According to DFT-r2SCAN, TlPbIn9Hf3(BO3)14 (R3) has a bulk modulus B_0 of 126 GPa. According to r2SCAN+U, the thallium molybdenum oxide Tl2Mo3O12 (R-3) has a bulk modulus B_0 of 15 GPa.